Calculated properties

ScCu5Sn2 (P4/mmm), Hf substituting for Sc, 1 in 4
functional: r2SCAN meta-GGA
near-Fermi-level density of states (DOS, window half-width ≈ 0.4 eV): 0.300 states/eV per atom

AlLa2Pt (No. 160)
functional: r2SCAN+rVV10
near-Fermi-level density of states (DOS, window half-width ≈ 0.2 eV): 0.794 states/eV per atom
mean Fermi speed: 3.491 10⁵ m/s

CoMn4NiPd2 (No. 139)
functional: HSE06 hybrid DFT
calculated VBM–CBM gap: 0.00 eV

ordered LaCoGe0.5Si0.5 (No. 99)
functional: r2SCAN meta-GGA
unit-cell edge length a: 4.146 angstrom
unit-cell parameter c: 7.131 angstrom
D_calc: 6.726 g cm⁻³
average nearest-neighbor distance: 2.575 angstrom
average distance from La to its 8 nearest neighbors: 3.053 angstrom